Relaxed structures from a DFT study of Ag at the Σ3 (111)[1-10] symmetric tilt grain boundary in bcc W

They can include metastable forms and reference structures, such as a clean host or a free molecule. Learned potentials proposed many of the starting structures, and made any amorphous part.

A slab (1 Ag and 119 W atoms), relaxed in r2SCAN with the first 20 atoms held:
120
Lattice="8.9633 0 0 4.4816 7.7624 0 0 0 39.32" pbc="T T F"
W 2.237 1.299 18.134
W 6.719 1.299 18.134
W 4.478 5.181 18.134
W 8.96 5.181 18.134
W 4.478 2.593 18.867
W 8.96 2.593 18.867
W 6.719 6.474 18.867
W 11.2 6.474 18.867
W 4.478 0.006 20.116
W 8.959 0.006 20.116
W 6.719 3.887 20.116
W 11.2 3.887 20.116
W 4.478 2.593 21.348
W 8.96 2.593 21.348
W 6.719 6.474 21.348
W 11.2 6.474 21.348
W 2.237 1.299 22.105
W 6.719 1.299 22.105
W 4.478 5.181 22.105
W 8.96 5.181 22.105
Ag 8.958 0.003 6.155
W 6.74 3.897 6.477
W 11.176 3.897 6.477
W 8.958 7.737 6.475
W 2.288 1.327 7.239
W 6.665 1.326 7.238
W 4.476 5.119 7.238
W 8.958 5.179 7.211
W 4.476 2.59 8.03
W 8.958 2.58 7.957
W 6.707 6.477 7.958
W 11.209 6.477 7.958
W 8.958 0.003 8.922
W 6.734 3.895 8.973
W 11.182 3.895 8.973
W 8.958 7.747 8.972
W 2.234 1.296 9.855
W 6.719 1.296 9.855
W 4.476 5.182 9.855
W 8.958 5.18 9.861
W 4.477 2.593 10.796
W 8.958 2.588 10.789
W 6.713 6.477 10.79
W 11.203 6.477 10.79
W 4.477 0.006 11.717
W 8.958 0.006 11.694
W 6.718 3.887 11.717
W 11.199 3.887 11.717
W 2.238 1.3 12.633
W 6.716 1.3 12.633
W 4.477 5.177 12.632
W 8.959 5.179 12.629
W 4.477 2.593 13.533
W 8.959 2.586 13.529
W 6.712 6.477 13.531
W 11.205 6.477 13.531
W 4.477 0.002 14.46
W 8.959 0.004 14.459
W 6.72 3.887 14.461
W 11.198 3.887 14.461
W 2.237 1.299 15.368
W 6.718 1.299 15.368
W 4.477 5.179 15.367
W 8.959 5.179 15.365
W 4.478 2.592 16.257
W 8.959 2.592 16.257
W 6.718 6.474 16.256
W 11.2 6.474 16.256
W 4.478 0.004 17.217
W 8.959 0.005 17.214
W 6.72 3.887 17.217
W 11.199 3.887 17.217
W 4.478 0.006 23.01
W 8.96 0.005 23.009
W 6.719 3.887 23.009
W 11.201 3.887 23.009
W 4.478 2.593 23.971
W 8.96 2.592 23.971
W 6.719 6.474 23.971
W 11.201 6.474 23.971
W 2.237 1.299 24.852
W 6.719 1.299 24.852
W 4.478 5.18 24.852
W 8.96 5.18 24.852
W 4.478 0.004 25.767
W 8.96 0.004 25.767
W 6.719 3.886 25.767
W 11.201 3.886 25.767
W 4.479 2.592 26.68
W 8.96 2.592 26.68
W 6.719 6.473 26.68
W 11.201 6.473 26.68
W 2.238 1.299 27.598
W 6.719 1.299 27.598
W 4.479 5.18 27.598
W 8.96 5.181 27.598
W 4.479 0.005 28.522
W 8.96 0.005 28.522
W 6.72 3.887 28.522
W 11.201 3.887 28.522
W 4.479 2.592 29.454
W 8.96 2.592 29.454
W 6.72 6.474 29.454
W 11.201 6.474 29.454
W 2.238 1.297 30.334
W 6.72 1.297 30.334
W 4.479 5.179 30.334
W 8.96 5.178 30.335
W 4.479 0.004 31.384
W 8.96 0.004 31.384
W 6.72 3.885 31.384
W 11.201 3.885 31.384
W 4.479 2.591 32.097
W 8.96 2.591 32.097
W 6.72 6.472 32.097
W 11.201 6.472 32.097
W 2.238 1.296 32.826
W 6.72 1.296 32.826
W 4.479 5.178 32.826
W 8.961 5.178 32.826

A slab (1 Ag and 120 W atoms), relaxed in r2SCAN with the first 20 atoms held:
121
Lattice="8.9633 0 0 4.4816 7.7624 0 0 0 39.32" pbc="T T F"
W 2.237 1.299 18.134
W 6.719 1.299 18.134
W 4.478 5.181 18.134
W 8.96 5.181 18.134
W 4.478 2.593 18.867
W 8.96 2.593 18.867
W 6.719 6.474 18.867
W 11.2 6.474 18.867
W 4.478 0.006 20.116
W 8.959 0.006 20.116
W 6.719 3.887 20.116
W 11.2 3.887 20.116
W 4.478 2.593 21.348
W 8.96 2.593 21.348
W 6.719 6.474 21.348
W 11.2 6.474 21.348
W 2.237 1.299 22.105
W 6.719 1.299 22.105
W 4.478 5.181 22.105
W 8.96 5.181 22.105
W 4.475 0.004 6.488
W 8.956 0.004 6.488
W 6.715 3.886 6.488
W 11.197 3.886 6.488
W 2.234 1.3 7.21
W 6.716 1.3 7.21
W 4.475 5.181 7.21
W 8.957 5.181 7.21
W 4.475 2.593 7.91
W 8.957 2.593 7.91
W 6.716 6.474 7.91
W 11.197 6.474 7.91
W 4.475 0.006 8.975
W 8.957 0.006 8.975
W 6.716 3.887 8.975
W 11.198 3.887 8.975
W 2.234 1.3 9.851
W 6.716 1.3 9.851
W 4.475 5.182 9.851
W 8.957 5.182 9.851
W 4.476 2.596 10.794
W 8.957 2.596 10.794
W 6.716 6.477 10.794
W 11.198 6.477 10.794
W 4.476 0.009 11.71
W 8.958 0.009 11.71
W 6.717 3.89 11.71
W 11.198 3.89 11.71
W 2.235 1.3 12.636
W 6.717 1.3 12.636
W 4.476 5.181 12.636
W 8.958 5.181 12.636
W 4.476 2.595 13.528
W 8.958 2.595 13.528
W 6.717 6.476 13.528
W 11.199 6.476 13.528
W 4.477 0.006 14.459
W 8.958 0.006 14.459
W 6.718 3.887 14.459
W 11.199 3.887 14.459
W 2.236 1.3 15.363
W 6.718 1.3 15.364
W 4.477 5.181 15.363
W 8.959 5.181 15.363
W 4.477 2.594 16.259
W 8.959 2.594 16.259
W 6.718 6.475 16.259
W 11.2 6.475 16.259
W 4.478 0.006 17.217
W 8.959 0.006 17.217
W 6.719 3.887 17.217
W 11.2 3.887 17.217
W 4.478 0.005 23.011
W 8.96 0.006 23.009
W 6.719 3.887 23.011
W 11.201 3.887 23.011
W 4.478 2.593 23.97
W 8.96 2.594 23.97
W 6.72 6.473 23.971
W 11.2 6.473 23.971
W 2.237 1.298 24.853
W 6.719 1.298 24.853
W 4.478 5.18 24.853
W 8.96 5.18 24.857
W 4.478 0.005 25.768
W 8.959 0.004 25.764
W 6.718 3.885 25.768
W 11.201 3.885 25.768
W 4.478 2.592 26.68
W 8.959 2.593 26.686
W 6.719 6.473 26.686
W 11.2 6.473 26.686
W 2.236 1.299 27.601
W 6.72 1.299 27.601
W 4.478 5.182 27.601
W 8.959 5.181 27.601
W 4.478 0.004 28.526
W 8.959 0.006 28.511
W 6.72 3.887 28.526
W 11.199 3.887 28.526
W 4.478 2.592 29.442
W 8.959 2.6 29.452
W 6.725 6.47 29.452
W 11.194 6.47 29.452
W 2.237 1.298 30.343
W 6.718 1.298 30.343
W 4.478 5.179 30.344
W 8.959 5.179 30.36
W 8.959 0.003 31.293
W 6.725 3.889 31.386
W 11.193 3.889 31.386
W 8.959 7.757 31.385
W 4.478 2.59 32.089
W 8.959 2.575 32.127
W 6.705 6.48 32.129
W 11.213 6.48 32.129
W 2.277 1.32 32.852
W 6.678 1.32 32.852
W 4.477 5.132 32.85
W 8.959 5.178 32.855
Ag 8.959 0 34.039

A slab (1 Ag and 119 W atoms), relaxed in r2SCAN with the first 20 atoms held:
120
Lattice="8.9633 0 0 4.4816 7.7624 0 0 0 39.32" pbc="T T F"
W 2.237 1.299 18.134
W 6.719 1.299 18.134
W 4.478 5.181 18.134
W 8.96 5.181 18.134
W 4.478 2.593 18.867
W 8.96 2.593 18.867
W 6.719 6.474 18.867
W 11.2 6.474 18.867
W 4.478 0.006 20.116
W 8.959 0.006 20.116
W 6.719 3.887 20.116
W 11.2 3.887 20.116
W 4.478 2.593 21.348
W 8.96 2.593 21.348
W 6.719 6.474 21.348
W 11.2 6.474 21.348
W 2.237 1.299 22.105
W 6.719 1.299 22.105
W 4.478 5.181 22.105
W 8.96 5.181 22.105
W 6.756 3.903 6.49
W 11.162 3.902 6.49
W 8.958 7.713 6.488
W 8.959 5.174 7.225
W 2.275 1.314 7.26
W 6.679 1.314 7.26
W 4.477 5.131 7.26
W 4.477 2.586 8.023
W 8.959 2.586 8.007
W 6.717 6.469 8.007
W 11.202 6.469 8.007
W 8.959 0 8.819
W 6.738 3.893 8.981
W 11.181 3.893 8.981
W 8.959 7.74 8.98
W 2.236 1.294 9.856
W 6.719 1.293 9.856
W 4.478 5.177 9.857
W 8.959 5.176 9.888
W 4.478 2.59 10.796
W 8.959 2.577 10.787
W 6.708 6.478 10.788
W 11.21 6.478 10.789
W 4.478 0.005 11.722
W 8.959 0.003 11.676
W 6.716 3.883 11.723
W 11.203 3.883 11.723
W 2.238 1.298 12.636
W 6.717 1.298 12.636
W 4.478 5.175 12.635
W 8.959 5.176 12.63
W 4.478 2.59 13.533
W 8.959 2.582 13.529
W 6.711 6.476 13.53
W 11.208 6.476 13.531
W 4.478 -0.001 14.462
W 8.96 0.002 14.459
W 6.721 3.886 14.463
W 11.198 3.886 14.463
W 2.237 1.298 15.367
W 6.719 1.298 15.367
W 4.478 5.178 15.366
W 8.96 5.178 15.365
W 4.478 2.591 16.258
W 8.96 2.591 16.258
W 6.718 6.474 16.257
W 11.201 6.474 16.257
W 4.478 0.004 17.216
W 8.96 0.005 17.213
W 6.72 3.887 17.218
W 11.199 3.887 17.217
W 4.478 0.005 23.011
W 8.96 0.005 23.01
W 6.719 3.887 23.011
W 11.201 3.887 23.011
W 4.478 2.592 23.971
W 8.96 2.594 23.97
W 6.72 6.473 23.971
W 11.2 6.473 23.971
W 2.237 1.298 24.853
W 6.719 1.298 24.853
W 4.478 5.18 24.854
W 8.96 5.179 24.857
W 4.478 0.005 25.768
W 8.96 0.004 25.764
W 6.718 3.884 25.768
W 11.201 3.884 25.768
W 4.478 2.592 26.68
W 8.96 2.592 26.686
W 6.719 6.472 26.686
W 11.2 6.472 26.686
W 2.236 1.298 27.601
W 6.72 1.298 27.601
W 4.478 5.181 27.601
W 8.96 5.18 27.601
W 4.478 0.004 28.526
W 8.96 0.005 28.51
W 6.72 3.887 28.526
W 11.199 3.887 28.526
W 4.478 2.592 29.443
W 8.96 2.6 29.451
W 6.725 6.47 29.451
W 11.194 6.47 29.451
W 2.237 1.297 30.342
W 6.719 1.297 30.343
W 4.478 5.179 30.343
W 8.96 5.178 30.359
W 8.959 0.003 31.293
W 6.725 3.888 31.386
W 11.194 3.888 31.386
W 8.96 7.756 31.384
W 4.478 2.59 32.089
W 8.96 2.574 32.126
W 6.705 6.48 32.128
W 11.213 6.48 32.128
W 4.478 5.131 32.85
W 2.277 1.32 32.851
W 6.679 1.319 32.851
W 8.959 5.177 32.855
Ag 13.441 7.761 34.038

A slab (120 W atoms), relaxed in r2SCAN with the first 20 atoms held:
120
Lattice="8.9633 0 0 4.4816 7.7624 0 0 0 39.32" pbc="T T F"
W 2.237 1.299 18.134
W 6.719 1.299 18.134
W 4.478 5.181 18.134
W 8.96 5.181 18.134
W 4.478 2.593 18.867
W 8.96 2.593 18.867
W 6.719 6.474 18.867
W 11.2 6.474 18.867
W 4.478 0.006 20.116
W 8.959 0.006 20.116
W 6.719 3.887 20.116
W 11.2 3.887 20.116
W 4.478 2.593 21.348
W 8.96 2.593 21.348
W 6.719 6.474 21.348
W 11.2 6.474 21.348
W 2.237 1.299 22.105
W 6.719 1.299 22.105
W 4.478 5.181 22.105
W 8.96 5.181 22.105
W 6.758 3.904 6.492
W 11.162 3.904 6.492
W 8.96 7.713 6.489
W 8.96 5.175 7.227
W 2.277 1.315 7.261
W 6.68 1.315 7.261
W 4.479 5.131 7.261
W 4.479 2.586 8.024
W 8.96 2.586 8.008
W 6.717 6.47 8.008
W 11.203 6.47 8.008
W 8.96 0 8.82
W 6.739 3.893 8.982
W 11.181 3.893 8.982
W 8.96 7.741 8.981
W 2.237 1.294 9.857
W 6.72 1.294 9.857
W 4.478 5.177 9.857
W 8.96 5.176 9.889
W 4.478 2.59 10.796
W 8.96 2.577 10.788
W 6.709 6.478 10.789
W 11.211 6.478 10.789
W 4.478 0.006 11.723
W 8.96 0.003 11.677
W 6.717 3.883 11.724
W 11.203 3.883 11.724
W 2.239 1.298 12.636
W 6.718 1.298 12.636
W 4.478 5.175 12.636
W 8.96 5.177 12.631
W 4.478 2.591 13.534
W 8.96 2.582 13.53
W 6.712 6.476 13.531
W 11.208 6.476 13.531
W 4.478 0 14.463
W 8.96 0.002 14.459
W 6.721 3.886 14.464
W 11.199 3.886 14.464
W 2.237 1.298 15.367
W 6.719 1.298 15.367
W 4.478 5.178 15.367
W 8.96 5.178 15.365
W 4.478 2.591 16.258
W 8.96 2.591 16.258
W 6.718 6.474 16.258
W 11.201 6.474 16.258
W 4.478 0.004 17.216
W 8.96 0.005 17.214
W 6.72 3.887 17.218
W 11.199 3.887 17.218
W 4.478 0.006 23.013
W 8.96 0.006 23.007
W 6.718 3.885 23.013
W 11.202 3.885 23.013
W 4.478 2.592 23.969
W 8.96 2.593 23.97
W 6.719 6.473 23.969
W 11.201 6.473 23.969
W 2.236 1.297 24.857
W 6.72 1.297 24.857
W 4.478 5.18 24.857
W 8.96 5.18 24.854
W 4.478 0.006 25.765
W 8.96 0.004 25.763
W 6.717 3.883 25.766
W 11.203 3.883 25.766
W 4.478 2.591 26.689
W 8.96 2.602 26.688
W 6.728 6.467 26.688
W 11.191 6.467 26.688
W 2.236 1.298 27.599
W 6.719 1.298 27.599
W 4.478 5.179 27.599
W 8.96 5.18 27.595
W 4.478 0.008 28.531
W 8.96 0.004 28.476
W 6.717 3.884 28.532
W 11.202 3.884 28.532
W 8.96 2.602 29.445
W 6.727 6.468 29.444
W 11.192 6.468 29.444
W 4.478 2.592 29.45
W 2.228 1.292 30.357
W 6.727 1.292 30.357
W 4.478 5.188 30.357
W 8.96 5.178 30.362
W 8.96 0.004 31.213
W 4.478 0.021 31.365
W 2.252 3.874 31.366
W 6.703 3.874 31.366
W 4.478 2.591 32.107
W 8.96 2.608 32.136
W 6.735 6.463 32.136
W 11.184 6.463 32.136
W 2.223 1.287 32.916
W 6.733 1.287 32.916
W 4.478 5.194 32.916
W 8.96 5.179 32.886
W 8.96 0.002 33.659
